Computed values

| Compound | Space group | Functional | Volume at 300 K with vibrations by r2SCAN+U [Å³ per atom] |
|---|---|---|---|
| FeCu₃Na₄O₈ | R3̄m, #166 | r2SCAN+U, at 300 K with vibrations | 10.38 |